Calculated properties

Q: What does DFT-HSE06 give for tetragonal PtAgIr6 (P4/mmm)?
A: The elastic stiffness constant C33 is 477.5 GPa, the elastic stiffness constant C44 is 156.1 GPa, the Poisson's ratio ν_H in the Hill approximation is 0.314, the aggregate compressional wave velocity V_P is 4.931 km/s, the transverse wave speed c_T in a polycrystalline solid is 2.569 km/s and the Debye temperature derived from elastic moduli is 351.3 K.

Task: estimate the DFT (LDA) result for cubic LaPt3 (Pm-3m).
Answer: mean density of states in a window of roughly ±0.2 eV centred on E_F 0.574 states/eV per atom and Fermi velocity averaged over the Fermi surface 4.660 10⁵ m/s

Q: What does SevenNet-l3i5 (machine-learned potential) give for monoclinic WO3 (P21/c) (+0.5% (010) biaxial strain)?
A: The ΔE vs. the undeformed cell is 0.428 meV/atom and the mean biaxial stress (tension positive) is 1.036 GPa.

Q: What does DFT-HSE06 give for NbAu (P4/mmm)?
A: The elastic stiffness constant C13 is 155.2 GPa, the elastic stiffness constant C33 is 296.4 GPa, the elastic stiffness constant C44 is 122.8 GPa, the Poisson's ratio ν_H in the Hill approximation is 0.321, the aggregate compressional wave velocity V_P is 4.648 km/s and the transverse wave speed c_T in a polycrystalline solid is 2.389 km/s.